Computed values

Within r2SCAN shifted to the HSE06 gap, rhombohedral ZnCaLi2F6 [R3, No. 146] is found to have a direct absorption onset at α = 1 μm⁻¹ of 8.71 eV, a theoretical offset of the absorption onset above the band gap of 0.52 eV, a direct absorption onset at α = 10 μm⁻¹ of 9.36 eV, an absorption coefficient at 589 nm from direct transitions of 0.00 per μm and a limiting efficiency of a 0.5-micrometre-thick solar cell based on the direct absorption spectrum of 0.0 %. BaNiP2O7 [P-1] was studied in r2SCAN+U shifted to the HSE06 gap, where its direct absorption onset at α = 1 μm⁻¹ equals 5.14 eV, its theoretical offset of the absorption onset above the band gap equals 0.01 eV, its direct absorption onset at α = 10 μm⁻¹ equals 6.49 eV, its absorption coefficient at 589 nm from direct transitions equals 0.00 per μm and its limiting efficiency of a 0.5-micrometre-thick solar cell based on the direct absorption spectrum equals 0.0 %. rhombohedral TaCa2TlO6 [R3, No. 146] was studied in r2SCAN shifted to the HSE06 gap, where its direct absorption onset at α = 1 μm⁻¹ equals 4.26 eV, its theoretical offset of the absorption onset above the band gap equals 0.29 eV, its direct absorption onset at α = 10 μm⁻¹ equals 4.48 eV, its absorption coefficient at 589 nm from direct transitions equals 0.00 per μm and its limiting efficiency of a 0.5-micrometre-thick solar cell based on the direct absorption spectrum equals 0.0 %. Within r2SCAN+rVV10 shifted to the HSE06 gap, triclinic C11H15LaO10 [P-1, No. 2] is found to have a direct absorption onset at α = 1 μm⁻¹ of 4.23 eV, a theoretical offset of the absorption onset above the band gap of 0.21 eV, a direct absorption onset at α = 10 μm⁻¹ of 4.27 eV, an absorption coefficient at 589 nm from direct transitions of 0.00 per μm and a limiting efficiency of a 0.5-micrometre-thick solar cell based on the direct absorption spectrum of 0.0 %. Within r2SCAN+rVV10 shifted to the HSE06 gap, triclinic GaAgIBr3 [P1, No. 1] is found to have a direct absorption onset at α = 1 μm⁻¹ of 3.87 eV, a theoretical offset of the absorption onset above the band gap of 0.10 eV, a direct absorption onset at α = 10 μm⁻¹ of 4.37 eV, an absorption coefficient at 589 nm from direct transitions of 0.00 per μm and a limiting efficiency of a 0.5-micrometre-thick solar cell based on the direct absorption spectrum of 0.2 %. Within r2SCAN+U shifted to the HSE06 gap, ZnNi9O10 [P-1] is found to have a direct absorption onset at α = 1 μm⁻¹ of 4.74 eV, a theoretical offset of the absorption onset above the band gap of 0.56 eV, a direct absorption onset at α = 10 μm⁻¹ of 5.00 eV, an absorption coefficient at 589 nm from direct transitions of 0.00 per μm and a limiting efficiency of a 0.5-micrometre-thick solar cell based on the direct absorption spectrum of 0.0 %. monoclinic NiMgLa2O6 [C2/m, No. 12] was studied in r2SCAN+U shifted to the HSE06 gap, where its direct absorption onset at α = 1 μm⁻¹ equals 3.06 eV, its theoretical offset of the absorption onset above the band gap equals 0.39 eV, its direct absorption onset at α = 10 μm⁻¹ equals 3.41 eV, its absorption coefficient at 589 nm from direct transitions equals 0.00 per μm and its limiting efficiency of a 0.5-micrometre-thick solar cell based on the direct absorption spectrum equals 3.4 %. Li2CaMoF8 [I-4] was studied in r2SCAN+U shifted to the HSE06 gap, where its direct absorption onset at α = 1 μm⁻¹ equals 4.03 eV, its theoretical offset of the absorption onset above the band gap equals 0.44 eV, its direct absorption onset at α = 10 μm⁻¹ equals 4.06 eV, its absorption coefficient at 589 nm from direct transitions equals 0.00 per μm and its limiting efficiency of a 0.5-micrometre-thick solar cell based on the direct absorption spectrum equals 0.0 %. Within r2SCAN shifted to the HSE06 gap, trigonal KCsPoO3 [P-3m1, No. 164] is found to have a direct absorption onset at α = 1 μm⁻¹ of 4.59 eV, a theoretical offset of the absorption onset above the band gap of 0.20 eV, a direct absorption onset at α = 10 μm⁻¹ of 4.68 eV, an absorption coefficient at 589 nm from direct transitions of 0.00 per μm and a limiting efficiency of a 0.5-micrometre-thick solar cell based on the direct absorption spectrum of 0.0 %. Within r2SCAN+rVV10 shifted to the HSE06 gap, triclinic C4H8Li2O8 [P-1, No. 2] is found to have a direct absorption onset at α = 1 μm⁻¹ of 6.48 eV, a theoretical offset of the absorption onset above the band gap of 0.03 eV, a direct absorption onset at α = 10 μm⁻¹ of 7.28 eV, an absorption coefficient at 589 nm from direct transitions of 0.00 per μm and a limiting efficiency of a 0.5-micrometre-thick solar cell based on the direct absorption spectrum of 0.0 %. Within r2SCAN+U shifted to the HSE06 gap, RbFe3P3O8F6 [C2/c] is found to have a direct absorption onset at α = 1 μm⁻¹ of 4.00 eV, a theoretical offset of the absorption onset above the band gap of 0.18 eV, a direct absorption onset at α = 10 μm⁻¹ of 6.98 eV, an absorption coefficient at 589 nm from direct transitions of 0.00 per μm and a limiting efficiency of a 0.5-micrometre-thick solar cell based on the direct absorption spectrum of 0.0 %. Within r2SCAN+rVV10 shifted to the HSE06 gap, triclinic C20H12Cl4N2O2 [P-1, No. 2] is found to have a direct absorption onset at α = 1 μm⁻¹ of 4.23 eV, a theoretical offset of the absorption onset above the band gap of 0.00 eV, a direct absorption onset at α = 10 μm⁻¹ of 4.27 eV, an absorption coefficient at 589 nm from direct transitions of 0.00 per μm and a limiting efficiency of a 0.5-micrometre-thick solar cell based on the direct absorption spectrum of 0.0 %. BaAgIrF6 [P312] was studied in r2SCAN shifted to the HSE06 gap with spin–orbit coupling, where its direct absorption onset at α = 1 μm⁻¹ equals 4.02 eV, its theoretical offset of the absorption onset above the band gap equals 0.63 eV, its direct absorption onset at α = 10 μm⁻¹ equals 8.33 eV, its absorption coefficient at 589 nm from direct transitions equals 0.00 per μm and its limiting efficiency of a 0.5-micrometre-thick solar cell based on the direct absorption spectrum equals 0.2 %. Within r2SCAN shifted to the HSE06 gap, tetragonal Zn2AcPN4 [I-42m, No. 121] is found to have a direct absorption onset at α = 1 μm⁻¹ of 3.43 eV, a theoretical offset of the absorption onset above the band gap of 0.74 eV, a direct absorption onset at α = 10 μm⁻¹ of 4.51 eV, an absorption coefficient at 589 nm from direct transitions of 0.00 per μm and a limiting efficiency of a 0.5-micrometre-thick solar cell based on the direct absorption spectrum of 1.4 %. Within r2SCAN+rVV10 shifted to the HSE06 gap, orthorhombic AgSbO7Se2 [Cmcm, No. 63] is found to have a direct absorption onset at α = 1 μm⁻¹ of 3.55 eV, a theoretical offset of the absorption onset above the band gap of 0.28 eV, a direct absorption onset at α = 10 μm⁻¹ of 4.38 eV, an absorption coefficient at 589 nm from direct transitions of 0.00 per μm and a limiting efficiency of a 0.5-micrometre-thick solar cell based on the direct absorption spectrum of 0.7 %. triclinic Zr3HfSr4O12 [P-1, No. 2] was studied in r2SCAN shifted to the HSE06 gap, where its direct absorption onset at α = 1 μm⁻¹ equals 5.57 eV, its theoretical offset of the absorption onset above the band gap equals 0.17 eV, its direct absorption onset at α = 10 μm⁻¹ equals 5.89 eV, its absorption coefficient at 589 nm from direct transitions equals 0.00 per μm and its limiting efficiency of a 0.5-micrometre-thick solar cell based on the direct absorption spectrum equals 0.0 %.